Simulation summary

| compound | method | interfacial work of separation [J/m^2] | shortest nearest-neighbor distance across the interface [angstrom] | interface dipole Δ [eV] |
|---|---|---|---|---|
| InP(110)/SrIn$_{2}$P$_{2}$(10$\bar{1}$0) interface | r2SCAN+rVV10 | 0.824 | 2.55 | 1.02 |
| Ar(100)/MnS(100) interface | r2SCAN+rVV10 | 0.168 | 3.51 | -0.323 |